With HSE06+rVV10 on r2SCAN+rVV10 geometries, we obtain for one Pb atom on free-standing monolayer 1H-MoSe2 with a vacancy of one Mo and all its six Se neighbours (remark: the same calculation in r2SCAN+rVV10 missed its lab check; the empty opening is metastable) a ΔE_min (ref. adatom on pristine sheet) of -5.24 eV.

Calculations on an H atom (neighbours Zn at 1.65 Å (which has 3 O), In at 1.88 Å (5 O); nearest O at 2.44 and 2.66 Å) at an O vacancy with one H 2.7 Å away (charge 0; as H on metal; the missing O was bonded to 1 In and 3 Zn; the metals nearest to the vacant site are Zn at 1.9 Å, Zn at 2.0 Å, In at 2.2 Å, Zn at 2.2 Å and Zn at 3.1 Å) in In-Ga-Zn oxide (amorphous, 5:1:6 metal atomic ratio) with LAK on r2SCAN geometries (remark: not checked against measurements; a learned potential made the glass; it may ionize in a larger cell; this form is never the stable one in HSE06) yield a one-third of the trace of the ¹H hyperfine tensor of 24.5 MHz, a ¹H A-tensor principal value (smallest by absolute value) of 22.5 MHz, a principal value of A(¹H) with the second-largest magnitude of 23.1 MHz and a largest-magnitude principal value of the ¹H hyperfine tensor of 27.9 MHz.

With rev-vdW-DF2 on r2SCAN+rVV10 geometries, we obtain for the reaction Te-O + NH3 → Te-NH2 + H-O of one molecule with one Te-O bond in amorphous TeO2 network (one site picked for a low-lying product, d(Te–O) = 2.12 Å, ∠Te–O–Te = 141°, attacked Te bound to 4 O, leaving O to 2 Te) (remark: not checked against measurements; a learned potential made the glass; other bonds change too) an initial-state energy (molecule next to the bond) referenced to the free gas and the bare glass of 0.99 eV.

Calculations on MoO2I2 adsorbed on the Mo(321) surface precovered with 16.2 × 10^14 B atoms/cm² (lateral cell area: 1.11 nm²) with rev-vdW-DF2 (remark: this method missed its lab check on clean surfaces; it may split as it lands; the search may have missed a lower arrangement of the layer; the clean surface was searched harder than the layer) yield an adsorption energy difference from the bare surface (positive if weaker) of 3.34 eV.

With LAK with a full core hole on r2SCAN geometries, we obtain for an O atom (neighbours Ga at 2.01 Å (which has 4 O), Zn at 2.05 Å (4 O), Zn at 2.06 Å (4 O), In at 2.23 Å (6 O); 2.28 Å from the defect) at an O vacancy (charge +2; the missing O was bonded to 2 Ga and 2 Zn; nearest metals Ga at 1.7 Å, Zn at 2.1 Å, Ga at 2.5 Å, Zn at 2.7 Å and Ga at 3.1 Å) in a-InGaZnO4 (low density, 4.75 g/cc) (remark: such values missed their lab check; a learned potential made the glass; includes a lasting rearrangement of the glass) an O K-edge NEXAFS onset shift referenced to the same atom without the defect of 0.41 eV and a defect-induced shift of the same atom's O K-edge absorption centroid of -0.40 eV.

Calculations on the acid hydrolysis of the Si–Si bond in the silicon cluster model SiH2(OH)-SiH3 by H3O⁺ in aqueous solution (3 extra explicit H2O, [etchant] = 1 M, direct route, no adduct) with ωB97M-V/C-PCM//B3LYP-D4 (remark: this method missed its lab check; probably too high, as the hydronium must stay beside the bond) yield a Gibbs free energy of the reactant complex relative to the separated reactants at 25 °C of 34.4 kJ mol⁻¹, a G(TS) − G(separated reactants) at 25 °C for forming Si-O, breaking Si-Si and transferring 3 H of 170.6 kJ mol⁻¹ and a relative free energy of the product complex (PC) at 25 °C, with the sum of the isolated reactants set to zero of -63.2 kJ mol⁻¹.

With LDA, we obtain for polar orthorhombic Hf0.5Zr0.5O2 (S.G. 29, Pca21), 3.12% O site vacancies, uncompensated (in-plane lattice fixed to the polar phase's (111) plane at 0% biaxial strain, most stable orientation of this phase, one Hf16Zr16O62 special quasirandom structure) (remark: not checked against measurements) a relative energy (polar Pca2_1 film = 0) of 0.0 meV per formula unit.

With rev-vdW-DF2, we obtain for an ordered monolayer of the sulfonic acid C10H5F17O3S (R-SO3H → RSO3* + H*, R = 1H,1H,2H,2H-perfluorodecyl, H* on a surface anion) on bare (010) facet of the β polymorph of Ga2O3 (molecular coverage 1.46 nm⁻², 1 per periodic cell) (remark: not checked against measurements; the uncoated surface has a lower, rebuilt form) a reaction energy per molecule relative to the uncoated surface and gas-phase molecules (negative = favorable) of -3.99 eV and a reaction energy per unit area relative to the uncoated surface and gas-phase molecules (negative = favorable) of -5.8 eV/nm².